Simulation summary

gas-phase ligand exchange Ru(Me-amd)2(CO)2 + SiH2I2 → Ru(Me-amd)I(CO)2 + SiH2IN(C(CH3)(NCH3))(CH3), Me-amd: N,N'-dimethylacetamidinate by ωB97X-D3(BJ) → Ru-N distance (reacting bond in the first reactant) 2.09 Å, Ru-N Mayer bond order (reacting bond in the first reactant) 1.02, Hirshfeld charge on the Ru in the first reactant 0.42 e, Si-I distance (reacting bond in the second reactant) 2.41 Å, Si-I Mayer bond order (reacting bond in the second reactant) 1.18, Hirshfeld charge on the Si in the second reactant 0.24 e
transition state of the gas-phase protolysis Ru(Me-amd)2(CO)2 + (CH3)3CNH2 → Ru((CH3)3CNH)(Me-amd)(CO)2 + HMe-amd, singlet path; HMe-amd: N,N'-dimethylacetamidine, Me-amd: N,N'-dimethylacetamidinate by ωB97X-D3(BJ) → Ru-N distance (breaking bond) 2.13 Å, Ru-N Mayer bond order (breaking bond) 0.45, H-N distance (breaking bond) 1.41 Å, H-N Mayer bond order (breaking bond) 0.43, Ru-N distance (forming bond) 2.12 Å, Ru-N Mayer bond order (forming bond) 0.55
the transition state of the gas-phase protolysis Ru(Me-amd)2(CO)2 + H2O2 → Ru(Me-amd)(OOH)(CO)2 + HMe-amd, singlet path; HMe-amd: N,N'-dimethylacetamidine, Me-amd: N,N'-dimethylacetamidinate by ωB97X-D3(BJ) → Ru-N distance (breaking bond) 2.08 Å, Ru-N Mayer bond order (breaking bond) 0.69, H-O distance (breaking bond) 1.03 Å, H-O Mayer bond order (breaking bond) 0.84, Ru-O distance (forming bond) 2.86 Å, Ru-O Mayer bond order (forming bond) 0.12